DFT results

* Sr4Bi2O in I4mm: the study of doping limits (r2SCAN+rVV10, against HSE06's band edges) n-type doping limit below the conduction-band bottom -0.59 eV, p-type doping limit above the valence-band top -0.55 eV
* Zn3Al6SiP4Se8 in I-4: the study of doping limits (r2SCAN, against HSE06's band edges) n-type doping limit below the conduction-band bottom 0.71 eV, p-type doping limit above the valence-band top 1.10 eV, lower doping limit 0.71 eV